When VPbO3Cl (space group Pnma, orthorhombic) is calculated with r2SCAN+rVV10 shifted to the HSE06 gap, the onset of direct absorption at 1 per μm is 3.33 eV, the calculated onset above band gap is 0.16 eV, the onset of direct absorption at 10 per μm is 3.44 eV, the direct absorption at 589 nm is 0.00 per μm and the efficiency of an ideal solar cell 0.5 μm thick by direct absorption is 2.0 %.

We ran r2SCAN+rVV10 shifted to the HSE06 gap on C11H14OS (space group P-1) and found that its onset of direct absorption at 1 per μm is 4.24 eV, its calculated onset above band gap is 0.10 eV, its onset of direct absorption at 10 per μm is 4.52 eV, its direct absorption at 589 nm is 0.00 per μm and its efficiency of an ideal solar cell 0.5 μm thick by direct absorption is 0.0 %.

We ran r2SCAN shifted to the HSE06 gap on RaLaCuO2(BO3) (space group P4bm) and found that its onset of direct absorption at 1 per μm is 3.36 eV, its calculated onset above band gap is 0.68 eV, its onset of direct absorption at 10 per μm is 3.39 eV, its direct absorption at 589 nm is 0.00 per μm and its efficiency of an ideal solar cell 0.5 μm thick by direct absorption is 1.5 %.

We ran r2SCAN+rVV10 shifted to the HSE06 gap on SrNa2Br2Cl2 (space group C2/m, monoclinic) and found that its onset of direct absorption at 1 per μm is 5.55 eV, its calculated onset above band gap is 0.18 eV, its onset of direct absorption at 10 per μm is 6.65 eV, its direct absorption at 589 nm is 0.00 per μm and its efficiency of an ideal solar cell 0.5 μm thick by direct absorption is 0.0 %.

We ran r2SCAN shifted to the HSE06 gap on palladium tantalum fluoride (PdTaF6) (space group I4/mmm, tetragonal) and found that its onset of direct absorption at 1 per μm is 3.16 eV, its calculated onset above band gap is 0.19 eV, its onset of direct absorption at 10 per μm is 5.02 eV, its direct absorption at 589 nm is 0.00 per μm and its efficiency of an ideal solar cell 0.5 μm thick by direct absorption is 1.6 %.

We ran r2SCAN+U shifted to the HSE06 gap on dugganite-type Pb3Mn3TeO14P2 and found that its onset of direct absorption at 1 per μm is 4.23 eV, its calculated onset above band gap is 0.76 eV, its onset of direct absorption at 10 per μm is 5.53 eV, its direct absorption at 589 nm is 0.00 per μm and its efficiency of an ideal solar cell 0.5 μm thick by direct absorption is 0.0 %.

We ran r2SCAN+rVV10 shifted to the HSE06 gap on Cs2SiSe4 (space group C2/m, monoclinic) and found that its onset of direct absorption at 1 per μm is 3.17 eV, its calculated onset above band gap is 0.29 eV, its onset of direct absorption at 10 per μm is 3.36 eV, its direct absorption at 589 nm is 0.00 per μm and its efficiency of an ideal solar cell 0.5 μm thick by direct absorption is 3.5 %.

When Y3SbO7 (space group Cmcm, orthorhombic) is calculated with r2SCAN shifted to the HSE06 gap, the onset of direct absorption at 1 per μm is 5.34 eV, the calculated onset above band gap is 0.48 eV, the onset of direct absorption at 10 per μm is 6.07 eV, the direct absorption at 589 nm is 0.00 per μm and the efficiency of an ideal solar cell 0.5 μm thick by direct absorption is 0.0 %.